Calculated properties

Q: What does PBEsol give for orthorhombic AlBaInSe2Te2 (Ama2)?
A: The harmonic average of the effective mass of holes over crystal directions is 0.704 m0, the G_VRH is 12.69 GPa, the polycrystalline Young's modulus (Hill) is 32.44 GPa, the largest normal-mode wavenumber at the simulation cell's Brillouin-zone center is 340.4 cm-1, the mixing energy relative to BaAl2Se2Te2 and BaIn2Se2Te2 in the Cccm structure is 4.004 meV per atom and the Poisson's ratio from the Hill-averaged bulk and shear moduli is 0.278.

Task: estimate the N12 result for tetragonal AlBaGaTe4 (P-42m).
Answer: harmonic average of the effective mass of holes over crystal directions 0.311 m0, largest normal-mode wavenumber at the simulation cell's Brillouin-zone center 326.8 cm-1 and mixing energy relative to BaAl2Te4 and BaGa2Te4 in the P4/nbm structure 1.572 meV per atom

Task: estimate the SG4 result for trigonal HgMgTe2 (P3m1).
Answer: harmonic average of the effective mass of holes over crystal directions 0.127 m0, G_VRH 11.54 GPa, polycrystalline Young's modulus (Hill) 31.48 GPa, stiffness matrix element C11 56.23 GPa and stiffness matrix element C12 33.76 GPa

Q: What does PBEsol give for monoclinic Au2Bi2CsK3 (Pm) (remark: doubtful)?
A: The harmonic average of the effective mass of holes over crystal directions is 1.672 m0.

Task: estimate the TM result for cubic magnesium hexafluorostannate (Fm-3m) (remark: doubtful).
Answer: harmonic average of the effective mass of holes over crystal directions 2.783 m0

Task: estimate the TASK result for Au3NbSe4 (P-43m).
Answer: harmonic average of the effective mass of holes over crystal directions 0.469 m0

Task: estimate the PBEsol+SOC result for Ag3ScCl6 (R-3).
Answer: harmonic average of the effective mass of holes over crystal directions 1.098 m0

Q: What does optB88-vdW give for rhombohedral Cl8Hf3Zr (R3m)?
A: The harmonic average of the effective mass of holes over crystal directions is 0.602 m0 and the mixing energy relative to ZrCl2 and HfCl2 in the R3m structure is -0.082 meV per atom.

Task: estimate the r2SCAN result for trigonal AgCdLaP2 (P3m1).
Answer: harmonic average of the effective mass of holes over crystal directions 0.281 m0

Q: What does SG4 give for K2SrCd2S4 (C2/m) (remark: doubtful)?
A: The harmonic average of the effective mass of holes over crystal directions is 0.976 m0.

Q: What does PBEsol give for monoclinic InLi3Na2O4 (C2) (remark: doubtful)?
A: The harmonic average of the effective mass of holes over crystal directions is 1.567 m0.

Q: What does r2SCAN give for tetragonal CdGeK2O4 (I-4) (remark: doubtful)?
A: The harmonic average of the effective mass of holes over crystal directions is 5.070 m0.